At the HSE06 level, CsKLiBi (space group R3m) (remark: doubtful: two programs disagree under PBEsol) shows an atomic volume of 44.2 Å3/atom.
According to PBEsol, RbNaMgO₂ (space group C2/c) (-1.5% biaxial strain in the (001) plane) has a lowest zone-center optical phonon frequency (negative if imaginary) of 58.99 1/cm, a relative permittivity εr (electronic contribution, averaged over directions) of 3.109 and a static refractive index n(0) averaged over directions of 1.763.
According to r2SCAN+rVV10, Lu₃AuO₆ (space group P1̄) has an atomic volume of 12.7 Å3/atom.
According to r2SCAN, BaAg₂Sb₄ (space group Fddd) (remark: doubtful: it relaxed to a cell whose proportions differ from the given one's by over 8%) has an E_f of -0.24 eV/atom.
According to PBEsol, HoCo₃B₂ (space group P6/mmm) (+3% uniaxial strain along [11-20], other dimensions held) (remark: doubtful: the cells may be in different spin or electronic states, so their differences needn't come from the stated change) has an average DOS within approximately ±0.2 eV of the Fermi level of 1.014 states/eV per atom, a spin polarisation in the vicinity of the Fermi level of -51.32 % and an E_strain of -1.268 meV/atom.
At the r2SCAN level, aluminum antimonate (AlSbO₄) (space group P2₁/c) (remark: without LO-TO splitting) shows a highest optical phonon frequency at Γ of 823 1/cm.
According to PBEsol, Rb₂KAu₃Bi₂ (space group R3̄m) (at 3 GPa) (remark: doubtful) has an ε(0) of 21.1.
At the PET-OMat-S (machine-learned potential) level, Au₂CdSiTe₄ (space group I4̄2m) shows an E_f of -0.14 eV/atom.
At the GFN1-xTB (tight binding) level, NbTi₅C₆ (space group P3̄m1) (+3% uniaxial strain along [0001], other dimensions held) shows an E_strain of 11.20 meV/atom and a longitudinal stress in uniaxial tension (+) or compression (−) of 12.43 GPa.
According to WC, HfNbO₄ (space group I4̄m2) (at 4 GPa) has a calculated energy gap of 0.00 eV.
At the PBEsol level, MgHfZn (space group I4mm) (remark: without LO-TO splitting) shows a highest optical phonon frequency at Γ of 237 1/cm.
According to LDA, Cu₂GeCl₆ (space group R3̄) (remark: doubtful) has a directionally averaged hole effective mass (harmonic mean) of 1.927 m_e.
According to optB88-vdW, ordered ScSe₀.₅S₀.₅ (space group R3m) has an atomic volume of 19.1 Å3/atom.
According to LDA, TaNi₆Cd (space group P4/mmm) (on the lattice of TaNi6In) has an average DOS within approximately ±0.2 eV of the Fermi level of 0.885 states/eV per atom.
At the HSE06 level, SrMgSbH (space group P3m1) shows an E_f of -0.76 eV/atom.
According to PBEsol, CaLaAuIn (space group F4̄3m) has an average DOS within approximately ±0.2 eV of the Fermi level of 0.625 states/eV per atom, a mean Fermi speed of 4.919 10⁵ m/s, a G_VRH of 19.39 GPa, an isotropic Young's modulus in the Voigt–Reuss–Hill (VRH) scheme of 52.22 GPa, a second-order elastic constant C11 of 71.10 GPa and a second-order elastic constant C12 of 49.59 GPa.
According to PBEsol, Rh₂PdSb (space group I4/mmm) has a ⟨ρλ⟩ (orientational average) of 9.057 10⁻¹⁶ Ω m², a basal-plane ρλ of 10.26 10⁻¹⁶ Ω m², an out-of-plane (c-axis) ρλ product of 7.337 10⁻¹⁶ Ω m², a polycrystalline Poisson's ratio ν (Hill average) of 0.377, a polycrystalline longitudinal sound velocity of 4.980 km s⁻¹ and a polycrystalline transverse sound velocity of 2.214 km s⁻¹.
At the PBEsol level, Bi₂Te₂O₇ (space group C2/m) (-2% uniaxial strain along [100]) shows an E_strain of 2.211 meV/atom and a longitudinal stress in uniaxial tension (+) or compression (−) of -2.098 GPa.
At the PBEsol level, CaSc2ZrO6 (space group R-3) (remark: without LO-TO splitting) shows a highest optical phonon frequency at Γ of 690 1/cm.
In the lab, PbZr0.5Ti0.5O3 (alloy) shows a bulk modulus of 76 GPa (ceramic, sample possibly porous). At the HISS level, Pb2ZrTiO6 (space group Cm) shows a bulk elastic modulus of 123 GPa.
Experiment gives SnSe2 (P-3m1) a formation enthalpy of -121.34 kJ/mol, or -0.41919 eV/atom. At the AM05 level, SnSe2 (space group Fdd2) (remark: doubtful: it includes the strain energy of another functional's geometry) shows an E_f of -0.30 eV/atom.
According to PBEsol, ZrNiP (space group P6₃/mmc) has an E_f of -1.25 eV/atom.
When SrO (Fm-3m) is measured, the bulk modulus is 88 GPa (ultrasonics). At the LDA level, NaCl-type strontia shows a bulk elastic modulus of 104 GPa.
According to PBEsol, MgCu (space group P4/mmm) (on the lattice of MgNi) has a calculated energy gap of 0.00 eV.
At the SCAN level, Au₃TaSe₄ (space group P4̄3m) shows an atomic volume of 27.1 Å3/atom.
According to PET-OMAD-S (machine-learned potential), Cs₂HgClBr₃ (space group Immm) (-1% biaxial strain in the (100) plane) has an E_strain of 0.823 meV/atom and a mean in-plane stress (negative in compression) of -0.360 GPa.
According to PBEsol, BaTa₂As₂O₁₁ (space group R3̄m) (+2.4% biaxial strain in the (11-20) plane, other dimensions held) has an E_strain of 9.282 meV/atom and a mean in-plane stress (negative in compression) of 3.768 GPa.
At the PBEsol level, V2MoPd (space group P4/nmm) (on the lattice of V2MoAu) shows a ρ(300 K) of 25.8 μΩ·cm.
At the r2SCAN+SOC level, LaPtAu2 (space group I4/mmm) shows an atomic volume of 20.6 Å3/atom.
At the TPSSh level, NaIn₂GaI₄ (space group P2/m) (+0.75% uniaxial strain along [001]) shows a calculated lowest direct bandgap of 1.934 eV.
According to PBEsol, ordered In₀.₅Al₀.₅Se (space group C2/c) has an atomic volume of 25.1 Å3/atom.
At the LDA level, Rb2MoCl4Br2 (space group I4/mmm) shows an average DOS within approximately ±0.2 eV of the Fermi level of 0.529 states/eV per atom, a spin polarisation in the vicinity of the Fermi level of 99.75 % and a maximum spin magnetic moment on a single atom of 1.537 μ_B.